DFT results

crystal	symmetry	system	functional	remark	result
rutile TiO2	P42/mnm, tetragonal	point defect Au_Ti	DFT-HSE06	-	shortest Au–O separation, defect charge +1 1.97 Å; displacement of Au from the lattice site in charge state +1 0.00 Å; shortest Au–O separation, defect charge -1 1.99 Å; displacement of Au from the lattice site in charge state -1 0.00 Å; shortest Au–O separation, defect charge -2 2.11 Å; displacement of Au from the lattice site in charge state -2 0.00 Å
ordered Hf0.5Zr0.5O2	Cmmm, orthorhombic	point defect Au_Zr	DFT-HSE06	-	shortest Au–O separation, defect charge -3 1.99 Å; displacement of Au from the lattice site in charge state -3 1.12 Å
baddeleyite (ZrO2)	-	point defect Au_i	DFT-HSE06	this charge state isn't settled	shortest Au–O separation, defect charge -2 2.25 Å; shortest Au–O separation, defect charge -3 2.30 Å
A-La2O3	-	point defect Au_i	DD-RSH-CAM	-	shortest Au–O separation, defect charge +3 2.00 Å; shortest Au–O separation, defect charge +1 2.00 Å; shortest Au–O separation, defect charge -1 2.73 Å
MgO	-	point defect Au_Mg	DD-RSH-CAM	-	shortest Au–O separation, defect charge +3 1.96 Å; displacement of Au from the lattice site in charge state +3 0.01 Å; shortest Au–O separation, defect charge +2 1.99 Å; displacement of Au from the lattice site in charge state +2 0.01 Å; shortest Au–O separation, defect charge +1 2.16 Å; displacement of Au from the lattice site in charge state +1 0.00 Å
alpha-Al2O3	-	point defect Au_Al	DD-RSH-CAM	this charge state isn't settled	shortest Au–O separation, defect charge -1 2.03 Å; displacement of Au from the lattice site in charge state -1 0.24 Å; shortest Au–O separation, defect charge -2 2.08 Å; displacement of Au from the lattice site in charge state -2 0.66 Å; shortest Au–O separation, defect charge -4 2.29 Å; displacement of Au from the lattice site in charge state -4 1.10 Å